First-principles data

[r²SCAN] palmierite-type strontium orthovanadate, +2.4% strain along the [0001] axis, no transverse cell relaxation (remark: doubtful): hole mass (harmonic mean over directions) = 2.203 m_e
[optB88-vdW] CrSi2 (chromium disilicide) [P6_422], +2.4% strain applied along the [0001] axis: hole mass (harmonic mean over directions) = 1.181 m_e; vs measured: unstrained CrSi2 (C40, P6222): hole mass = 3.2 m_e (density-of-states)
[GGA-PBEsol] GeSiO4 [C2], +4.5% uniaxial strain along [001] (remark: doubtful): hole mass (harmonic mean over directions) = 3.475 m_e
[DFT-LDA] cubic perovskite yttrium orthoaluminate [Pm-3m]: hole mass (harmonic mean over directions) = 0.718 m_e, shear modulus (Hill average) = 157.8 GPa, Young's modulus (Hill average) = 385.8 GPa, elastic constant C11 = 435.9 GPa, elastic constant C12 = 129.0 GPa